When a bilayer of PtSSe (S-Pt-Se from the bottom) on ZrS2 in AbC BaC stacking (sites lettered from the bottom, anions in capitals, strained to a common lattice) is calculated with r2SCAN+rVV10 (remark: not checked against measurements), the relative energy ΔE (reference: AbC AcB stacking) is 9.71 meV per unit cell, the vertical separation between the closest atomic planes of neighboring layers is 2.998 Å, the ΔV (top vacuum − bottom vacuum) is 567.8 mV, the rigid-layer shear (C) mode frequency is 16.0 1/cm, the LB mode frequency (rigid-layer approximation) is 32.1 1/cm and the 2D electron density lost by the bottom layer to the top layer is 4.66 ×10¹² cm⁻².